DFT results

## YGe<sub>3</sub> in Cmcm, #63
HISS results
calculated bandgap energy: 0.00 eV

## Al<sub>3</sub>Zn<sub>9</sub>Mo<sub>2</sub> in P-3m1, #164, Zn<sub>Mo</sub><sup>×</sup> center, 42-atom cell, μ<sub>i</sub> = μ<sub>i</sub>(pure element)
MACE-MPA-0 (machine-learned potential) results
ΔE<sub>f</sub>: 1.95 eV

## HgC<sub>4</sub>N<sub>2</sub>H<sub>4</sub>Br<sub>2</sub> in C2/m, #12, V<sub>H</sub><sup>×</sup> center, calculated in a cell of 26 atoms
DSH results
calculated widest gap in the density of states around E<sub>F</sub>: 4.633 eV
calculated gap between the highest occupied and lowest unoccupied levels: 4.633 eV
net μ<sub>spin</sub> per cell: 1 Bohr magnetons
largest local magnetic moment (spin contribution): 0.324 Bohr magnetons

## GaTi<sub>2</sub>N in R3m, #160, (11-20) slab, 5.9 Å thin film
HSE06 results
remark: doubtful: it includes the strain energy of another functional's geometry
surface energy: 2.21 J/m2